B2GP-PLYP-D3(BJ)//ωB97X-D3(BJ) run on gaseous RuH2Cl⁺, quintet, rearranged, cation of: chlorodihydridoruthenium (remark: a ground state's spin is unsure) finished: ΔE(quintet → triplet) excluding zero-point energy = 0.28 eV
PBE0-D3(BJ)//ωB97X-D3(BJ) run on gaseous MoF2Cl⁻, quintet, anion of: chlorodifluoromolybdenum finished: ΔE(quintet → triplet) excluding zero-point energy = 0.49 eV
B2GP-PLYP-D3(BJ)//ωB97X-D3(BJ) run on gaseous WH3⁺, quintet, rearranged, cation of: tungsten trihydride (remark: a ground state's spin is unsure) finished: ΔE(quintet → triplet) excluding zero-point energy = 0.16 eV
B2GP-PLYP-D3(BJ)//ωB97X-D3(BJ) run on gaseous Fe(iPr-amd)⁻, quintet, anion of: (N,N'-diisopropylacetamidinato)iron (remark: the triplet is spin-contaminated, so the true gap may differ much) finished: ΔE(quintet → triplet) excluding zero-point energy = 0.41 eV
ωB97M-V//ωB97X-D3(BJ) run on gaseous Re(OH)2⁻, quintet, anion of: dihydroxorhenium finished: ΔE(quintet → triplet) excluding zero-point energy = 0.46 eV
ωB97M-V//ωB97X-D3(BJ) run on gaseous Nb(NH2), name: amidoniobium (remark: the triplet is spin-contaminated, so the true gap may differ much) finished: ΔE(quintet → triplet) excluding zero-point energy = 0.44 eV
ωB97M-V//ωB97X-D3(BJ) run on gaseous NiO(OH)⁺, quintet, cation of: hydroxooxonickel (remark: the triplet is spin-contaminated, so the true gap may differ much; a ground state's spin is unsure) finished: ΔE(quintet → triplet) excluding zero-point energy = 0.03 eV
B2GP-PLYP-D3(BJ)//ωB97X-D3(BJ) run on gaseous NbF, name: niobium monofluoride (remark: the triplet is spin-contaminated, so the true gap may differ much) finished: ΔE(quintet → triplet) excluding zero-point energy = 0.51 eV
PBE0-D3(BJ)//ωB97X-D3(BJ) run on gaseous MoCl2(OMe)⁻, quintet, anion of: dichloro(methoxo)molybdenum finished: ΔE(quintet → triplet) excluding zero-point energy = 0.60 eV
ωB97M-V//ωB97X-D3(BJ) run on gaseous FeOCl⁺, quintet, cation of: chlorooxoiron (remark: the triplet is spin-contaminated, so the true gap may differ much) finished: ΔE(quintet → triplet) excluding zero-point energy = 0.40 eV
PBE0-D3(BJ)//ωB97X-D3(BJ) run on gaseous V(NMe2), name: (dimethylamido)vanadium (remark: the triplet is spin-contaminated, so the true gap may differ much) finished: ΔE(quintet → triplet) excluding zero-point energy = 0.69 eV
r²SCAN-D4//ωB97X-D3(BJ) run on gaseous ReS⁺, quintet, cation of: rhenium monosulfide (remark: the triplet is spin-contaminated, so the true gap may differ much) finished: ΔE(quintet → triplet) excluding zero-point energy = 0.80 eV
ωB97M-V//ωB97X-D3(BJ) run on gaseous CoS2⁺, quintet, rearranged, cation of: cobalt disulfide (remark: the triplet is spin-contaminated, so the true gap may differ much; a ground state's spin is unsure) finished: ΔE(quintet → triplet) excluding zero-point energy = 0.11 eV
ωB97M-V//ωB97X-D3(BJ) run on gaseous CoClBr⁺, quintet, cation of: bromochlorocobalt (remark: the triplet is spin-contaminated, so the true gap may differ much) finished: ΔE(quintet → triplet) excluding zero-point energy = 0.27 eV
PBE0-D3(BJ)//ωB97X-D3(BJ) run on gaseous CoBr3, name: cobalt tribromide (remark: the triplet is spin-contaminated, so the true gap may differ much) finished: ΔE(quintet → triplet) excluding zero-point energy = 0.49 eV
r²SCAN-D4//ωB97X-D3(BJ) run on gaseous CoCl2(OH2)⁺, quintet, cation of: aquadichlorocobalt (remark: the triplet is spin-contaminated, so the true gap may differ much) finished: ΔE(quintet → triplet) excluding zero-point energy = 1.03 eV